DFT results

LAK ΔSCF on r2SCAN geometries gives an O atom (neighbours Ga at 1.88 Å (which has 4 O), Ga at 1.91 Å (4 O), In at 2.29 Å (5 O); 2.28 Å from the defect) at an O vacancy (charge +2; the missing O was bonded to 2 In and 1 Ga; nearest metals In at 1.9 Å, In at 2.5 Å, Ga at 2.7 Å, Ga at 3.4 Å and In at 3.8 Å) in low-density a-InGaZnO₄ model with ρ = 4.75 g·cm⁻³ (remark: not checked against measurements; a learned potential made the glass; without the cell's charged background, about 0.2 eV higher per unit of positive charge) an O 1s core-level binding energy shift relative to the O average in the defect-free film of 0.62 eV.

LAK ΔSCF on r2SCAN geometries gives an O atom (neighbours Ga at 1.83 Å (which has 4 O), Ga at 1.93 Å (4 O), Ga at 2.02 Å (5 O); 2.38 Å from the defect) at an O vacancy (charge 0; the missing O was bonded to 4 Ga; nearest metals Ga at 1.4 Å, Ga at 2.0 Å, Ga at 2.1 Å, Ga at 2.2 Å and Ga at 3.4 Å) in amorphous form of Ga₂O₃ (remark: not checked against measurements; a learned potential made the glass) an O 1s core-level binding energy shift relative to the O average in the defect-free film of 0.09 eV.

PBEsol ΔSCF on r2SCAN geometries gives S_{O} in rutile SnO₂ (charge 0, atom: O with 3 Sn at 2.03 to 2.10 Å, 2.8 Å from the defect) (remark: such values missed their lab check) an O 1s core-level shift relative to the perfect crystal of -0.21 eV.

HSE06 ΔSCF on r2SCAN geometries predicts that an O atom (neighbours Zn at 1.85 Å (which has 3 O), Zn at 1.90 Å (4 O), Zn at 1.94 Å (4 O); 2.81 Å from the defect) at an O vacancy (charge 0; the missing O was bonded to 1 In, 1 Ga and 1 Zn; nearest metals Ga at 1.7 Å, In at 1.8 Å, Zn at 2.5 Å, Zn at 3.3 Å and Zn at 3.5 Å) in amorphous mixed oxide of indium, gallium and zinc in the atomic proportions 1:3:6 (remark: not checked against measurements; a learned potential made the glass) has an O 1s core-level binding energy shift relative to the O average in the defect-free film of -0.33 eV.

PBEsol ΔSCF on r2SCAN+rVV10 geometries gives an O atom (in C3NiO3; bonded to C; O-C 1.14 Å) of the adsorbed product of the step Ni(CO)4 → Ni(CO)3* + CO* on bare Ru(0001) (coverage 0.99 per nm²) (remark: not checked against measurements; the product may have lower forms) an O 1s core-electron binding energy shift (ΔCEBE) relative to O bound to C in an isolated Ni(CO)₄ molecule once the adsorbate-free substrate's work function is added of -2.76 eV.

r2SCAN ΔSCF gives an O atom (neighbours Zn at 2.04 Å (which has 4 O), Zn at 2.05 Å (4 O), In at 2.11 Å (5 O), In at 2.16 Å (5 O); 2.51 Å from the defect) at an O vacancy holding two H (charge 0; as two H on metals; the missing O was bonded to 3 In and 1 Zn; nearest metals In at 2.0 Å, In at 2.5 Å, Zn at 2.5 Å, In at 2.7 Å and In at 2.8 Å) in amorphous mixed oxide of indium, gallium and zinc in the atomic proportions 5:1:3 (remark: not checked against measurements; a learned potential made the glass; includes a lasting rearrangement of the glass) an O 1s core-level binding energy shift relative to the O average in the defect-free film of 0.21 eV.

PBEsol ΔSCF on HSE06 geometries predicts that an O atom (bonded to 3 Hf at 2.05 to 2.19 Å; 5.0 Å from the defect's centre; 4.3 Å into the amorphous HfO2 from the interface) at an O vacancy (charge +2; 1.7 Å into the amorphous HfO2 from the interface) in a stack of non-crystalline HfO₂ layer over a non-crystalline Al₂O₃ underlayer (remark: atoms' shifts narrowly missed their lab check; one small model of the interface; includes a wider rearrangement of the stack) has an O 1s binding energy shift with respect to the same atom without the defect of 1.22 eV, an initial-state O 1s binding energy shift relative to the same atom in the defect-free structure of 1.16 eV and a contribution of final-state screening to the oxygen 1s XPS shift compared with the same atom without the defect of 0.06 eV.

PBEsol ΔSCF on HSE06 geometries predicts that an O atom (bonded to 3 Hf at 2.07 to 2.10 Å; 2.8 Å from the defect's centre; 3.2 Å into the monoclinic HfO2 from the interface) at an O vacancy with added 2 H (charge 0; 1.2 Å into the monoclinic HfO2 from the interface) in a stack of monoclinic HfO₂(001)/amorphous SiO₂ stack (remark: atoms' shifts narrowly missed their lab check; one small model of the interface) has an O 1s binding energy shift with respect to the same atom without the defect of -0.06 eV, an initial-state O 1s binding energy shift relative to the same atom in the defect-free structure of 0.01 eV and a contribution of final-state screening to the oxygen 1s XPS shift compared with the same atom without the defect of -0.07 eV.